Calculated properties

At the r2SCAN+D3(BJ) level, tetragonal GaAcBaO4 (#107) shows a mean electron effective mass of 0.52 electron masses.
At the DFT (LDA) level, cubic MgSr3O (#221) shows a volume of 27.4 Å³ per atom.
According to GFN1-xTB (tight binding), rhombohedral Ge7Si3 (#160) (remark: doubtful: the gap is so narrow that the bands may be inverted) has a mean electron effective mass of 0.32 electron masses.
According to PET-OMAD-S (machine-learned potential), rhombohedral Be4Cd2S5Se (#160) has a lowest optical phonon at the zone centre (negative if imaginary) of 35.63 cm⁻¹.
According to DFT (r2SCAN), Na2InBiCl6 (R3) has a volume of 29.1 Å³ per atom.
At the DFT (r2SCAN) level, LiAuC2 (P-6m2) shows a mean electronic relative permittivity of 5.336 and a long-wavelength refractive index (mean over directions) of 2.310.
According to r2SCAN+SOC, monoclinic PbSnRh10 (#12) (+2% uniaxial deformation along [100]) has a volume of 15.0 Å³ per atom.
According to DFT (PBEsol), chalcopyrite zinc tin antimonide ((001) in-plane biaxial strain of +2.4%) (remark: without LO-TO splitting) has a highest zone-center phonon frequency of 192 cm⁻¹.
At the DFT (r2SCAN) level, tetragonal CoSc4 (#87) (+1% biaxial strain in (100), no Poisson relaxation) shows a mean distance to the nearest neighbour of 2.706 Å, a shortest distance from Co to its first shell of neighbours of 2.705 Å and a longest distance from Co to its first shell of neighbours of 2.707 Å.
At the DFT (PBEsol) level, defect chalcopyrite cadmium indium telluride (external pressure of 2 GPa) shows a computed smallest direct gap of 0.750 eV. Experimentally, CdIn2Te4 (I-4) at ambient pressure has a smallest direct gap of 1.25 eV.
At the vdW-DF3-opt1 level, hexagonal CdNaP (#194) shows a formation energy of -0.29 eV per atom.
According to DFT (LDA), tetragonal SnTiS4 (#82) has a volume of 23.4 Å³ per atom.